First-principles data

When BaSr3H4P4 (Imm2, no. 44) is calculated with DFT (r2SCAN), the hole eff. mass (directional harmonic avg.) is 0.640 m₀.
We ran r2SCAN-L on AgScS2 (P3m1, no. 156) and found that its hole eff. mass (directional harmonic avg.) is 0.496 m₀.
We ran TM on SrBe2PAs (I4mm, no. 107) and found that its hole eff. mass (directional harmonic avg.) is 0.189 m₀.
We ran rev-vdW-DF2 on Te2As2S (R-3m, no. 166) (remark: doubtful) and found that its hole eff. mass (directional harmonic avg.) is 0.350 m₀.